Computed values

Crystal	Case	Method	Remark	Result
a 4-layer stack of WSe2 in AbA CaC AbA BcB stacking	sites lettered from the bottom, anions in capitals	rev-vdW-DF2	not checked against measurements	mean electrostatic potential at layer 2's atoms minus layer 1's (from the bottom) 60.9 mV; mean electrostatic potential at layer 3's atoms minus layer 2's (from the bottom) -52.2 mV; mean electrostatic potential at layer 4's atoms minus layer 3's (from the bottom) -62.2 mV
7-layer stack of H-MoTe2 in AbA BcB CaC AbA BcB CaC AbA stacking	bottom-up stacking notation, uppercase anions	HSE06 on r2SCAN+rVV10 geometries	not checked against measurements	mean electrostatic potential at layer 2's atoms minus layer 1's (from the bottom) -43.2 mV; mean electrostatic potential at layer 3's atoms minus layer 2's (from the bottom) -53.0 mV; mean electrostatic potential at layer 4's atoms minus layer 3's (from the bottom) -53.5 mV; mean electrostatic potential at layer 5's atoms minus layer 4's (from the bottom) -53.5 mV; mean electrostatic potential at layer 6's atoms minus layer 5's (from the bottom) -53.4 mV; mean electrostatic potential at layer 7's atoms minus layer 6's (from the bottom) -59.1 mV
5-layer stack of BN in Ab Bc Cb Ba Ac stacking	bottom-up stacking notation, uppercase anions	rev-vdW-DF2	not checked against measurements	mean electrostatic potential at layer 2's atoms minus layer 1's (from the bottom) 161.0 mV; mean electrostatic potential at layer 3's atoms minus layer 2's (from the bottom) 8.0 mV; mean electrostatic potential at layer 4's atoms minus layer 3's (from the bottom) 136.9 mV; mean electrostatic potential at layer 5's atoms minus layer 4's (from the bottom) 108.0 mV
stack of α-In2Se3 (fourfold side down), α-In2Se3 (fourfold side down) and α-In2Se3 (fourfold side up) (bottom to top) in AbBcA CbBaC AcBbA stacking	bottom-up stacking notation, uppercase anions	rev-vdW-DF2	not checked against measurements; rough, as the gap is nearly or fully closed	mean electrostatic potential at layer 2's atoms minus layer 1's (from the bottom) -810.2 mV; mean electrostatic potential at layer 3's atoms minus layer 2's (from the bottom) 82.2 mV
5-layer stack of MoS2 in AbA BcB CbC BaB AbA stacking	bottom-up stacking notation, uppercase anions	HSE06 on r2SCAN+rVV10 geometries	not checked against measurements	mean electrostatic potential at layer 2's atoms minus layer 1's (from the bottom) -43.8 mV; mean electrostatic potential at layer 3's atoms minus layer 2's (from the bottom) -0.6 mV; mean electrostatic potential at layer 4's atoms minus layer 3's (from the bottom) -51.3 mV; mean electrostatic potential at layer 5's atoms minus layer 4's (from the bottom) -7.5 mV
a 4-layer stack of MoSi2N4 in AbBcBbA BcCaCcB CaAbAaC AbBcBbA stacking	sites lettered from the bottom, anions in capitals	optB86b-vdW	not checked against measurements	mean electrostatic potential at layer 2's atoms minus layer 1's (from the bottom) 138.1 mV; mean electrostatic potential at layer 3's atoms minus layer 2's (from the bottom) 138.3 mV; mean electrostatic potential at layer 4's atoms minus layer 3's (from the bottom) 134.2 mV
3-layer stack of WSi2N4 in AbBcBbA BcCaCcB AbBcBbA stacking	bottom-up stacking notation, uppercase anions	rev-vdW-DF2	not checked against measurements	mean electrostatic potential at layer 2's atoms minus layer 1's (from the bottom) 137.1 mV; mean electrostatic potential at layer 3's atoms minus layer 2's (from the bottom) -137.1 mV
4L-WS2 in the AbA-BcB-CbC-BaB configuration	bottom-up stacking notation, uppercase anions	HSE06 on r2SCAN+rVV10 geometries	not checked against measurements	mean electrostatic potential at layer 2's atoms minus layer 1's (from the bottom) -42.2 mV; mean electrostatic potential at layer 3's atoms minus layer 2's (from the bottom) -0.3 mV; mean electrostatic potential at layer 4's atoms minus layer 3's (from the bottom) -54.0 mV
8-layer MoSe2 with AbA BcB CaC AbA BcB CaC AbA BcB stacking	bottom-up stacking notation, uppercase anions	rev-vdW-DF2	not checked against measurements	mean electrostatic potential at layer 2's atoms minus layer 1's (from the bottom) -43.8 mV; mean electrostatic potential at layer 3's atoms minus layer 2's (from the bottom) -55.1 mV; mean electrostatic potential at layer 4's atoms minus layer 3's (from the bottom) -55.0 mV; mean electrostatic potential at layer 5's atoms minus layer 4's (from the bottom) -54.8 mV; mean electrostatic potential at layer 6's atoms minus layer 5's (from the bottom) -54.9 mV; mean electrostatic potential at layer 7's atoms minus layer 6's (from the bottom) -55.1 mV